Simulation summary

With DFT (r2SCAN), we obtain for hydrogen interstitial defect in a-In-Zn-O, In/Zn = 1/5 (charge +1, as a hydroxyl whose O is bonded to Zn at 1.99 Å, Zn at 2.07 Å, In at 2.17 Å, with the next O 1.56 Å from H) (remark: a learned potential made the glass; this method's wavenumbers just missed their lab check) a harmonic O–H bond-stretching wavenumber of 2608 1/cm, a r(O–H) of 1.022 Å and a QTAIM charge of H of 0.63 e.
With transition-state theory on r2SCAN+rVV10, we obtain for a single Ru adatom at a close-packed step of Cu(100) (remark: this method missed its lab check on barriers; the adatom is metastable, as it's lower once it enters or rearranges the surface) a jump rate per path parallel to the step at its foot, 25 °C of 310000 s⁻¹, a jump rate per path parallel to the step at its foot, 100 °C of 8e+06 s⁻¹, a jump rate per path parallel to the step at its foot, 250 °C of 3.2e+08 s⁻¹ and a jump rate per path parallel to the step at its foot, 400 °C of 2.5e+09 s⁻¹.